Computed values

formula  symmetry  case  theory  remark  result
InLi2La  No. 225  at 1 GPa  PET-OMat-S (machine-learned potential)  -  average volume per atom 22 A^3/atom
Eu2Zr2Si3Sb5  P-4m2  -  PBE+U  -  average volume per atom 25 A^3/atom
SnAuAg2  No. 25  -  DFT-r2SCAN  -  density of states within about 0.2 eV of the Fermi energy 0.241 states/eV per atom
Y2HfTiO7  Cm  -  rSCAN  doubtful  average electron effective mass 6.48 m₀